Calculated properties

Na5VO4(SO4) (Pc) by DD-r²SCANH → offset of the lowest direct gap above the band gap computed with DD-r²SCANH 0.02 eV
Ba1 Br3 Li1 (Pnma) by HSEsol → net magnetic moment μ 0.00 μ_B/atom